compound, space group, functional, average volume per atom [Å³ per atom]
ScPb₂AsO₆, P4/mmm, PBEsol, 12